First-principles data

| Compound | System | Theory | Remark | Energy of the heaped or upright form relative to the flat-lying form [eV] |
|---|---|---|---|---|
| cluster of 3 Mn atoms on a MoTe₂ monolayer | unreacted with the surface | r2SCAN+rVV10 | this method missed its lab check; an atom lies within the surface; rests on an intact structure that is metastable against reacting with the surface; its magnetic state differs between methods | 0.61 |
| Sb_6 cluster on the hydroxylated (1̄11) surface of monoclinic HfO₂ with 2.3 nm⁻² terminal OH and 2.3 nm⁻² bridging OH | unreacted with the surface | rev-vdW-DF2 | the same calculation in r2SCAN+rVV10 missed its lab check | -1.63 |
| Mo_3/h-La₂O₃(0001) (bare) | unreacted with the surface | GGA-PBEsol | the same calculation in r2SCAN+rVV10 missed its lab check | 1.50 |
| Mo_6 on clean monoclinic ZrO₂(1̄11) | unreacted with the surface | r2SCAN+rVV10 | this method missed its lab check | -1.35 |